Task: estimate the r²SCAN+D3(BJ)+SOC result for Mg2La2ZnCdIn2 (P-4m2, No. 115).
Answer: ΔE_mix vs. F-43m MgLaZnIn and F-43m MgLaCdIn 0.313 meV per atom